Simulation summary

* HfNbTa2Ge2 (Cmcm): r2SCAN meta-GGA (remark: doubtful: the cell and its end members may not have kept one structure) HfTaGe–NbTaGe mixing energy (I4/mmm endmembers as reference) -7.108 meV atom⁻¹